orthorhombic CsZn5GaS7 (space group #31) | r2SCAN+rVV10 | magnetization M 0.00 μB/atom
Ni4Hg2Ga3 (space group I4/mmm) | r2SCAN meta-GGA | magnetization M 0.00 μB/atom
rhombohedral Sc2Zr10Ga4C7Br (space group #166) | DFT (PBEsol) | magnetization M 0.00 μB/atom
tetragonal NbGaAl2 (space group #119) | r2SCAN meta-GGA | magnetization M 0.00 μB/atom
ZnNiMnO4 (space group Imma) | r2SCAN+U | magnetization M 0.14 μB/atom; vs expt.: ZnNiMnO4 (spinel, Fd-3m): saturation moment per atom 0.124 μB
hexagonal Hf2NbC3 (space group #186) | r2SCAN meta-GGA | magnetization M 0.00 μB/atom
rhombohedral La11ScZn12Si12 (space group #155) | r2SCAN meta-GGA (remark: the magnetic order is undecided) | magnetization M 0.08 μB/atom
rhombohedral Sr7Bi2O12 (space group #155) | HSE06 hybrid DFT | magnetization M 0.00 μB/atom
tetragonal Hf2Sb (space group #139) | r2SCAN meta-GGA | magnetization M 0.00 μB/atom
triclinic NaCa7W8O31F (space group #1) | r2SCANh | magnetization M 0.00 μB/atom
perovskite strontium hafnium sulfide | r2SCAN+rVV10 | magnetization M 0.00 μB/atom
rhombohedral LiTaIr3 (space group #166) | r2SCAN meta-GGA | magnetization M 0.00 μB/atom
hexagonal ScFe4B (space group #191) | r2SCAN meta-GGA | magnetization M 1.38 μB/atom
tetragonal SrCa2CdO4 (space group #139) | HSE06 hybrid DFT | magnetization M 0.00 μB/atom
TiV2O4 (space group Cmmm) | r2SCAN meta-GGA | magnetization M 0.00 μB/atom
LiInAlSbN4 (space group Pc) | r2SCAN+rVV10 | magnetization M 0.00 μB/atom